An In atom (neighbours O at 2.03, 2.17, 2.25 and 2.33 Å; nearest metal In at 2.99 Å; 2.25 Å from the defect) with the most spin in its sphere at an O vacancy holding one H (charge 0; as H on metal; the missing O was bonded to 2 In and 2 Zn; nearest metals In at 1.8 Å, In at 2.2 Å, Zn at 2.3 Å, Zn at 2.5 Å and Ga at 4.0 Å) in a-InGaZnO₄ at a low density of 5.24 g/cm³ was studied in r²SCAN (remark: a learned potential made the glass; this form is never the stable one in HSE06), where its net s spin on the atom (in its PAW sphere) equals 0.128 electrons, its net p spin on the atom (in its PAW sphere) equals 0.062 electrons and its net d spin on the atom (in its PAW sphere) equals 0.005 electrons.